{"formula": "(101) surface of α-cristobalite SiO₂ with 4.9 Q³ silanols/nm²", "case": "band of the C-H stretch of CH2 bonded to two C (the higher in wavenumber of 2 such; one mode per cell) at the reacting site after the step Ru(chd)(CO)3 → Ru(chd)(CO)2* + CO (chd = 1,3-cyclohexadiene), cell covering 1.6 square nanometres", "xc": "DFT (PBEsol)", "remark": "not checked against measurements; the product may have lower forms", "out-of-plane IR intensity per cell [km/mol]": 0.2}